* LiPd6Pt in Fm-3m: r²SCAN unscreened plasma energy of free electrons 5.82 eV, lowest plasmon 7.52 eV, plasmonic quality −ε1/ε2 at 633 nm 1.4, sunlight absorbed by an opaque piece 22 %, daylight through a 10 nm film 28 %, mean interband ε2 from 800 to 2500 nm 58
* HfZr9Al2 in P4/mmm: r²SCAN unscreened plasma energy of free electrons 2.91 eV, least unscreened plasma energy over polarisations 2.51 eV, lowest plasmon 16.33 eV, plasmonic quality −ε1/ε2 at 633 nm 0.20, sunlight absorbed by an opaque piece 37 %, daylight through a 10 nm film 21 %
* ThCu2Sn2 in P4/nmm: r²SCAN unscreened plasma energy of free electrons 3.13 eV, least unscreened plasma energy over polarisations 1.72 eV, lowest plasmon 13.79 eV, sunlight absorbed by an opaque piece 41 %, daylight through a 10 nm film 20 %, width of hyperbolic range 0.00 eV
* La₄RhPt₃ in Pmm2, orthorhombic: r²SCAN unscreened plasma energy of free electrons 4.49 eV, least unscreened plasma energy over polarisations 3.62 eV, lowest plasmon 11.01 eV, sunlight absorbed by an opaque piece 46 %, daylight through a 10 nm film 25 %, width of hyperbolic range 0.00 eV
* Au4Ga2Sn5 in C2/m: r²SCAN unscreened plasma energy of free electrons 6.84 eV, least unscreened plasma energy over polarisations 6.50 eV, lowest plasmon 11.85 eV, plasmonic quality −ε1/ε2 at 633 nm 1.4, sunlight absorbed by an opaque piece 17 %, daylight through a 10 nm film 17 %
* Au₄In₃Ga₄ in Immm, orthorhombic: r²SCAN unscreened plasma energy of free electrons 6.37 eV, least unscreened plasma energy over polarisations 5.46 eV, lowest plasmon 10.57 eV, plasmonic quality −ε1/ε2 at 633 nm 1.1, sunlight absorbed by an opaque piece 20 %, daylight through a 10 nm film 16 %
* ScTi₃ in Pmmn, orthorhombic: r²SCAN unscreened plasma energy of free electrons 2.61 eV, least unscreened plasma energy over polarisations 2.39 eV, lowest plasmon 8.73 eV, plasmonic quality −ε1/ε2 at 633 nm 0.04, sunlight absorbed by an opaque piece 42 %, daylight through a 10 nm film 18 %
* La3CuAl3Ge2 in P-62m: r²SCAN unscreened plasma energy of free electrons 2.74 eV, least unscreened plasma energy over polarisations 2.35 eV, lowest plasmon 13.56 eV, sunlight absorbed by an opaque piece 43 %, daylight through a 10 nm film 17 %, width of hyperbolic range 0.00 eV
* BaZr₃N₄ in P6₃/mmc, hexagonal: r²SCAN unscreened plasma energy of free electrons 4.62 eV, least unscreened plasma energy over polarisations 4.29 eV, lowest plasmon 2.13 eV, width of clear window above plasmon 0.25 eV, plasmonic quality −ε1/ε2 at 633 nm 1.6, sunlight absorbed by an opaque piece 44 %
* B2 YIr in Pm-3m: r²SCAN unscreened plasma energy of free electrons 3.66 eV, lowest plasmon 11.23 eV, plasmonic quality −ε1/ε2 at 633 nm 1.0, sunlight absorbed by an opaque piece 35 %, daylight through a 10 nm film 48 %, mean interband ε2 from 800 to 2500 nm 60
* CoNiPt₂ in Pmmm, orthorhombic: r²SCAN unscreened plasma energy of free electrons 6.53 eV, least unscreened plasma energy over polarisations 5.68 eV, lowest plasmon 22.73 eV, plasmonic quality −ε1/ε2 at 633 nm 0.41, sunlight absorbed by an opaque piece 29 %, daylight through a 10 nm film 16 %
* NdRh2P2 in P4/nmm: r²SCAN unscreened plasma energy of free electrons 3.54 eV, least unscreened plasma energy over polarisations 2.67 eV, lowest plasmon 18.98 eV, sunlight absorbed by an opaque piece 48 %, daylight through a 10 nm film 31 %, width of hyperbolic range 0.00 eV